Q: What does mBEEF give for Pb3GeS3Se in Pmmm (remark: doubtful)?
A: The hole mass (harmonic mean over directions) is 0.124 m_e.

Task: estimate the DFT-PBEsol result for ZnIn2SnP4 (zinc indium tin phosphide) in I-42m.
Answer: elastic constant C33 102.4 GPa, elastic constant C44 47.66 GPa, Poisson's ratio (Hill average) 0.280, longitudinal speed of sound in a polycrystal 5.003 km/s, transverse speed of sound in a polycrystal 2.765 km/s and elastic Debye temperature 318.8 K

Task: estimate the DFT-r2SCAN result for Hf2TaC3 (hafnium tantalum carbide) in I4/mmm.
Answer: density of states within about 0.2 eV of the Fermi level 0.195 states/eV per atom, Drude plasma energy (mean over directions) 5.711 eV, Drude plasma energy (in the basal plane) 5.615 eV, Drude plasma energy (along c) 5.897 eV, resistivity times mean free path, ρλ (mean over directions) 13.32 10⁻¹⁶ Ω m² and resistivity times mean free path, ρλ (in the basal plane) 13.64 10⁻¹⁶ Ω m²

Q: What does r²SCAN+D3(BJ) give for MgCd4Te2S3 in Cm?
A: The electron effective mass is 0.15 electron masses.

Task: estimate the evGW0@r²SCAN result for chalcopyrite silver gallium sulfide.
Answer: calculated band gap 2.31 eV
Experimentally, AgGaS2 (I-42d) has a band gap of 2.73 eV.

Q: What does AM05 give for Mg2HfZrN4 in P2/m?
A: The calculated smallest direct gap is 1.045 eV.

Q: What does DFT-PBEsol give for intermetallic BaMgAg2 in R-3m?
A: The resistivity times mean free path, ρλ (mean over directions) is 14.80 10⁻¹⁶ Ω m², the resistivity times mean free path, ρλ (in the basal plane) is 12.66 10⁻¹⁶ Ω m², the resistivity times mean free path, ρλ (along c) is 22.39 10⁻¹⁶ Ω m², the Poisson's ratio (Hill average) is 0.290, the longitudinal speed of sound in a polycrystal is 3.234 km/s and the transverse speed of sound in a polycrystal is 1.759 km/s.

Q: What does r²SCAN+SOC give for VCrB4 (vanadium chromium boride) in Pmmm?
A: The magnetic moment is 0.27 μB per atom.

Task: estimate the AFQMC result for Al2NP in P-4m2.
Answer: cohesive energy 4.808 eV/atom

Q: What does r²SCAN+rVV10 give for CsRbCdSnCl6 in R3?
A: The volume is 30.4 Å³ per atom.

Task: estimate the DFT-PBEsol result for CsLiMgS2 (cesium lithium magnesium sulfide) in I-4m2.
Answer: static dielectric constant 8.9

Task: estimate the DFT-r2SCAN result for Mg3Zn3SiO8 in C2/m.
Answer: volume 9.8 Å³ per atom

Q: What does DFT-PBEsol give for RbPbBr3 (rubidium lead bromide) in Pnma?
A: The highest zone-centre vibration of the computed cell is 148.8 cm⁻¹.

Task: estimate the DFT (LDA) result for Sn3Te2I2 in C2/m.
Answer: highest zone-centre vibration of the computed cell 139.1 cm⁻¹

Q: What does DFT-PBEsol give for Nb in Im-3m?
A: The density of states within about 0.2 eV of the Fermi level is 1.520 states/eV per atom and the mean Fermi velocity is 5.638 10⁵ m/s.

Task: estimate the HSE12+SOC result for BaCdSe2 (barium cadmium selenide) in P6_3/mmc.
Answer: calculated band gap 2.20 eV

Task: estimate the DFT-PBEsol result for CuHfAs2 in R-3m.
Answer: density of states within about 0.2 eV of the Fermi level 0.584 states/eV per atom and mean Fermi velocity 5.131 10⁵ m/s

Task: estimate the r²SCAN+D3(BJ) result for TiZr3SSe7 in P3m1.
Answer: volume 24.3 Å³ per atom

Task: estimate the DD-RSH-CAM result for Cs2CaI3Cl in Immm.
Answer: calculated band gap 6.66 eV

Task: estimate the PET-OMat-S (machine-learned potential) result for AgHg2AlTe4 (silver mercury aluminum telluride) in I-42m (at p = 3 GPa).
Answer: volume 31.8 Å³ per atom

Q: What does PBEsol+SOC give for intermetallic CeAg2Ga in Fm-3m?
A: The magnetic moment is 0.13 μB per atom.

Task: estimate the LAK result for Li3CoO4 in Cmmm (on the lattice of Li3IrO4).
Answer: largest spin moment on one atom 1.523 μB

Q: What does DFT-PBEsol give for Au3AsSe4 in P-43m?
A: The bulk modulus is 71 GPa.

Task: estimate the PET-OMat-S (machine-learned potential) result for NiPdP in P-62m.
Answer: formation energy -0.33 eV per atom